Simulation summary

reaction Mo(CH2CHCH2)Cp(CO)2* → Mo(cyclo[CCHCHCHCH])(CH2CHCH2)(CO)2* + H* on Mo(110) precovered with 11.4 O per nm², in-plane cell area 1.75 nm²; RPBE//rev-vdW-DF2 (remark: the layer has a lower arrangement that the search missed; the layer rearranges into a higher form than its reference, and a lower one may exist); apparent activation barrier, referenced to the gas-phase reactant: 3.67 eV
the reaction CH3OH* → CH3O* + H* on Ir(211) precovered with 1.6 (Cp) per nm², 1.82 nm² cell; r²SCAN+rVV10//rev-vdW-DF2 (remark: the same calculation in rev-vdW-DF2 missed its lab check on clean surfaces' barriers; any barrier to entering the layer is left out); apparent activation barrier, referenced to the gas-phase reactant: -0.40 eV
the reaction Co(iPr-dad)2* → Co(CH3CH(CH3)NCHCNCH(CH3)CH3)(iPr-dad)* + H* on Si-terminated CoSi2(111) precovered with 5.4 Cl per nm², 1.49 nm² cell, iPr-dad: 1,4-diisopropyl-1,4-diazabutadiene; optB88-vdW//rev-vdW-DF2 (remark: the same calculation in rev-vdW-DF2 missed its lab check on clean surfaces' barriers; the barrier may be too high, as the path starts above the reactants' lowest state; any barrier to entering the layer is left out); apparent activation barrier, referenced to the gas-phase reactant: -1.43 eV
the reaction Ti(N(CH3)2)3(Cp)* → Ti(N(CH3)2)2(Cp)* + N(CH3)2* on Si/Ti-terminated C54-TiSi2(131) (axes a < b < c); RPBE//rev-vdW-DF2; apparent activation barrier, referenced to the gas-phase reactant: 1.15 eV
reaction RhCl(CO)2* → RhCl(CO)* + CO* on Si-terminated MnP-type RhSi(011) (axes b < a < c) precovered with 7.6 Cl per nm², in-plane cell area 1.58 nm²; RPBE//rev-vdW-DF2 (remark: the layer rearranges into a higher form than its reference, and a lower one may exist; any barrier to entering the layer is left out); apparent activation barrier, referenced to the gas-phase reactant: 1.03 eV
elementary step RhCl(PF3)2* → RhCl(PF3)* + PF3* over Rh(211) in the presence of 7.9 preadsorbed NH species per nm², in-plane cell area 1.78 nm²; RPBE//rev-vdW-DF2 (remark: the saddle has no imaginary mode on a rigid slab); apparent activation barrier, referenced to the gas-phase reactant: -0.06 eV
reaction Ru(cymene)(tmm)* → Ru(CH2C(CH)CH2)(cymene)* + H* on Ru(0001) precovered with 5.0 O per nm², 1.59 nm² cell, cymene: p-cymene, tmm: trimethylenemethane; RPBE//rev-vdW-DF2 (remark: the barrier may be too low, as DFT didn't follow the whole path; any barrier to entering the layer is left out); apparent activation barrier, referenced to the gas-phase reactant: 1.98 eV
the reaction Al(CH3)2Cl* → Al(CH3)Cl* + CH3* on Al-terminated RuAl(100) precovered with 3.1 (Cp) per nm², 1.61 nm² cell; rev-vdW-DF2 (remark: this method missed its lab check on clean surfaces' barriers; the saddle has no imaginary mode on a rigid slab; any barrier to entering the layer is left out); apparent activation barrier, referenced to the gas-phase reactant: 0.37 eV
reaction AlH3(N(CH3)3)* → AlH3* + N(CH3)3* on Al/Sc-terminated Al3Sc(111) precovered with 2.5 acac per nm², 2.03 nm² cell, acac: acetylacetonate; r²SCAN+rVV10//rev-vdW-DF2 (remark: the same calculation in rev-vdW-DF2 missed its lab check on clean surfaces' barriers; the barrier may be too high, as the path starts above the reactants' lowest state); apparent activation barrier, referenced to the gas-phase reactant: 0.52 eV
reaction CoCp2* → Co(cyclo[CCHCHCHCH])(Cp)* + H* on Co/Si-terminated CoSi(100) precovered with 10.2 H per nm², in-plane cell area 1.56 nm²; RPBE//rev-vdW-DF2 (remark: any barrier to entering the layer is left out); apparent activation barrier, referenced to the gas-phase reactant: 0.70 eV
transfer of one chlorine atom from AlCl3* to the surface, leaving AlCl2*, on NiAl(110) (Al/Ni-terminated, 3.2 preadsorbed CH2CHCH2/nm²), in-plane cell area 0.94 nm²; rev-vdW-DF2 (remark: this method missed its lab check on clean surfaces' barriers; the surface itself rearranges; any barrier to entering the layer is left out); apparent activation barrier, referenced to the gas-phase reactant: -1.35 eV
decomposition of SiHCl3* to SiHCl2* + Cl* over silicon-terminated tetragonal WSi2(112) with preadsorbed fluorine (14.5 atoms/nm²), in-plane cell area 1.24 nm²; optB88-vdW//rev-vdW-DF2 (remark: the same calculation in rev-vdW-DF2 missed its lab check on clean surfaces' barriers; the layer has a lower arrangement that the search missed; the surface itself rearranges; counts from the reactant's rearranged layer; the top may be too high, as its layer is in a higher form than the reactant's; may include a further rebuilding of the surface; only an estimate, as no saddle converged); apparent activation barrier, referenced to the gas-phase reactant: 1.61 eV
the reaction Ni(EtCp)2* → Ni(cyclo[C(CHCH3)CHCHCHCH])(EtCp)* + H* on Ni/Si-terminated NiSi(111) precovered with 3.9 CH3 per nm², 1.54 nm² cell; r²SCAN+rVV10//rev-vdW-DF2 (remark: the same calculation in rev-vdW-DF2 missed its lab check on clean surfaces' barriers; any barrier to entering the layer is left out); apparent activation barrier, referenced to the gas-phase reactant: -0.37 eV
SiH3N(CH3)2* ⟶ SiH2N(CH3)2* + H* on a 5.1 nm⁻² F-precovered, Si-terminated IrSi(011) surface (b < a < c), in-plane cell area 1.57 nm²; optB88-vdW//rev-vdW-DF2 (remark: the same calculation in rev-vdW-DF2 missed its lab check on clean surfaces' barriers; any barrier to entering the layer is left out; only an estimate, as no saddle converged); apparent activation barrier, referenced to the gas-phase reactant: -1.02 eV
dissociation of adsorbed Si2Cl6 into adsorbed SiCl2SiCl3 and adsorbed Cl on Ni-terminated δ-Ni2Si(100), axes ordered b < a < c, at a CO precoverage of 3.8 nm⁻², in-plane cell area 1.05 nm²; rev-vdW-DF2 (remark: this method missed its lab check on clean surfaces' barriers; the layer rearranges into a higher form than its reference, and a lower one may exist; any barrier to entering the layer is left out; DFT didn't follow the whole path); apparent activation barrier, referenced to the gas-phase reactant: -0.22 eV